DFT results

[non-spin-polarized r²SCAN+rVV10//rev-vdW-DF2] the reaction Ru(acac)* + H* → Ru* + Hacac* on Ru(0001), Hacac: acetylacetone (enol), acac: acetylacetonate (remark: the same calculation in rev-vdW-DF2 missed its lab check; these minima needn't be the lowest): forward barrier from the local minimum just before the transition state = 1.462 eV, reverse barrier from the local minimum just after the transition state = 0.253 eV
[non-spin-polarized r²SCAN+rVV10//rev-vdW-DF2 in VASP] the reaction Ni(CO)3* → Ni(CO)2* + CO* on NiSi(111) (remark: the same calculation in rev-vdW-DF2 missed its lab check; these minima needn't be the lowest): forward barrier from the local minimum just before the transition state = -0.001 eV, reverse barrier from the local minimum just after the transition state = 0.227 eV
[non-spin-polarized r²SCAN+rVV10//rev-vdW-DF2 in VASP] the reaction CH3N* → CH3* + N* on Rh(111) (remark: the same calculation in rev-vdW-DF2 missed its lab check; these minima needn't be the lowest): forward barrier from the local minimum just before the transition state = 1.515 eV, reverse barrier from the local minimum just after the transition state = 1.172 eV
[non-spin-polarized r²SCAN+rVV10//rev-vdW-DF2] reaction C2H2* → CHC* + H* on Al3Ti(110) (remark: the same calculation in rev-vdW-DF2 missed its lab check; these minima needn't be the lowest): forward barrier from the local minimum just before the transition state = 0.471 eV, reverse barrier from the local minimum just after the transition state = 0.095 eV
[non-spin-polarized r²SCAN+rVV10//rev-vdW-DF2] reaction SiHCl2* → SiHCl* + Cl* on CsCl-type RuSi(110) (remark: the same calculation in rev-vdW-DF2 missed its lab check; these minima needn't be the lowest): forward barrier from the local minimum just before the transition state = 0.785 eV, reverse barrier from the local minimum just after the transition state = 0.033 eV
[non-spin-polarized r²SCAN+rVV10//rev-vdW-DF2 in VASP] CH3C(C)(CH3)NH2* → CH3C(C)CH3* + NH2* on Ir(111) (remark: the same calculation in rev-vdW-DF2 missed its lab check; these minima needn't be the lowest): forward barrier from the local minimum just before the transition state = 0.955 eV, reverse barrier from the local minimum just after the transition state = 0.661 eV